Calculations on Cu4Au2Zn (I4/mmm, tetragonal) with DFT-r2SCAN yield a ħω_p of 5.89 eV, a root-mean-square Fermi velocity of 8.33 ×10⁵ m/s, a ρ·λ of 12.7 ×10⁻¹⁶ Ω m², a minimum plasma frequency of 5.41 eV, a largest principal plasma frequency of 6.12 eV and a best-axis ρλ of 12.1 ×10⁻¹⁶ Ω m².
Calculations on Y2Pt3 (C2/m) with DFT-r2SCAN yield a ħω_p of 3.63 eV, a root-mean-square Fermi velocity of 4.49 ×10⁵ m/s, a ρ·λ of 18.1 ×10⁻¹⁶ Ω m², a minimum plasma frequency of 3.17 eV, a largest principal plasma frequency of 3.96 eV and a best-axis ρλ of 16.3 ×10⁻¹⁶ Ω m².
Calculations on TiMnGa5 (P4/mmm, tetragonal) with DFT-r2SCAN yield a ħω_p of 4.01 eV, a root-mean-square Fermi velocity of 5.01 ×10⁵ m/s, a ρ·λ of 16.7 ×10⁻¹⁶ Ω m², a minimum plasma frequency of 2.67 eV, a largest principal plasma frequency of 4.54 eV and a best-axis ρλ of 13.6 ×10⁻¹⁶ Ω m².
Calculations on Fr2TlBr4 (I4/mmm) with r2SCAN+rVV10 yield a ħω_p of 2.18 eV, a root-mean-square Fermi velocity of 7.81 ×10⁵ m/s, a ρ·λ of 80.3 ×10⁻¹⁶ Ω m², a minimum plasma frequency of 0.10 eV, a largest principal plasma frequency of 2.67 eV and a best-axis ρλ of 53.6 ×10⁻¹⁶ Ω m².
With DFT-r2SCAN, we obtain for NiRh2Se2 (Ibam, orthorhombic) a ħω_p of 2.54 eV, a root-mean-square Fermi velocity of 3.18 ×10⁵ m/s, a ρ·λ of 26.2 ×10⁻¹⁶ Ω m², a minimum plasma frequency of 2.01 eV, a largest principal plasma frequency of 2.89 eV and a best-axis ρλ of 20.5 ×10⁻¹⁶ Ω m².
With DFT-r2SCAN, we obtain for MgAgGa (Pmma, orthorhombic) a ħω_p of 7.37 eV, a root-mean-square Fermi velocity of 11.3 ×10⁵ m/s, a ρ·λ of 10.8 ×10⁻¹⁶ Ω m², a minimum plasma frequency of 6.19 eV, a largest principal plasma frequency of 7.91 eV and a best-axis ρλ of 9.67 ×10⁻¹⁶ Ω m².
Calculations on Rh3SbTe (Pmc21, orthorhombic) with DFT-r2SCAN yield a ħω_p of 2.82 eV, a root-mean-square Fermi velocity of 3.45 ×10⁵ m/s, a ρ·λ of 22.7 ×10⁻¹⁶ Ω m², a minimum plasma frequency of 1.87 eV, a largest principal plasma frequency of 3.25 eV and a best-axis ρλ of 17.3 ×10⁻¹⁶ Ω m².
Calculations on CaMg3Pd (Pnma) with DFT-r2SCAN yield a ħω_p of 4.50 eV, a root-mean-square Fermi velocity of 6.24 ×10⁵ m/s, a ρ·λ of 16.3 ×10⁻¹⁶ Ω m², a minimum plasma frequency of 3.99 eV, a largest principal plasma frequency of 4.81 eV and a best-axis ρλ of 14.3 ×10⁻¹⁶ Ω m².
Calculations on Nb4Sn2CN (P-3m1, trigonal) with DFT-r2SCAN yield a ħω_p of 5.25 eV, a root-mean-square Fermi velocity of 6.39 ×10⁵ m/s, a ρ·λ of 12.3 ×10⁻¹⁶ Ω m², a minimum plasma frequency of 3.92 eV, a largest principal plasma frequency of 5.80 eV and a best-axis ρλ of 9.88 ×10⁻¹⁶ Ω m².
With DFT-r2SCAN, we obtain for Mg2Ir2Ge (C2/c, monoclinic) a ħω_p of 1.77 eV, a root-mean-square Fermi velocity of 3.90 ×10⁵ m/s, a ρ·λ of 68.6 ×10⁻¹⁶ Ω m², a minimum plasma frequency of 1.33 eV, a largest principal plasma frequency of 2.27 eV and a best-axis ρλ of 42.6 ×10⁻¹⁶ Ω m².
With DFT-r2SCAN, we obtain for SrRuGa2 (R-3m) a ħω_p of 4.52 eV, a root-mean-square Fermi velocity of 6.30 ×10⁵ m/s, a ρ·λ of 16.4 ×10⁻¹⁶ Ω m², a minimum plasma frequency of 1.30 eV, a largest principal plasma frequency of 5.45 eV and a best-axis ρλ of 11.4 ×10⁻¹⁶ Ω m².
Calculations on Sc2MgAg3 (P-3m1, trigonal) with DFT-r2SCAN yield a ħω_p of 3.73 eV, a root-mean-square Fermi velocity of 4.05 ×10⁵ m/s, a ρ·λ of 15.5 ×10⁻¹⁶ Ω m², a minimum plasma frequency of 3.70 eV, a largest principal plasma frequency of 3.79 eV and a best-axis ρλ of 15.4 ×10⁻¹⁶ Ω m².
With DFT-r2SCAN, we obtain for Sc6MgNi2 (Immm, orthorhombic) a ħω_p of 1.45 eV, a root-mean-square Fermi velocity of 1.16 ×10⁵ m/s, a ρ·λ of 31.0 ×10⁻¹⁶ Ω m², a minimum plasma frequency of 1.28 eV, a largest principal plasma frequency of 1.69 eV and a best-axis ρλ of 26.3 ×10⁻¹⁶ Ω m².
With r2SCAN+rVV10, we obtain for Ba3Pt2Sb4 (C2/m, monoclinic) a ħω_p of 1.82 eV, a root-mean-square Fermi velocity of 3.82 ×10⁵ m/s, a ρ·λ of 61.5 ×10⁻¹⁶ Ω m², a minimum plasma frequency of 1.29 eV, a largest principal plasma frequency of 2.24 eV and a best-axis ρλ of 44.2 ×10⁻¹⁶ Ω m².
Calculations on Zr3Ni3PdAs4 (Pm, monoclinic) with DFT-r2SCAN yield a ħω_p of 1.05 eV, a root-mean-square Fermi velocity of 2.32 ×10⁵ m/s, a ρ·λ of 111 ×10⁻¹⁶ Ω m², a minimum plasma frequency of 0.85 eV, a largest principal plasma frequency of 1.17 eV and a best-axis ρλ of 87.4 ×10⁻¹⁶ Ω m².
Calculations on LaCo6As4 (P-6m2) with DFT-r2SCAN yield a ħω_p of 2.05 eV, a root-mean-square Fermi velocity of 2.04 ×10⁵ m/s, a ρ·λ of 26.6 ×10⁻¹⁶ Ω m², a minimum plasma frequency of 1.23 eV, a largest principal plasma frequency of 3.09 eV and a best-axis ρλ of 12.8 ×10⁻¹⁶ Ω m².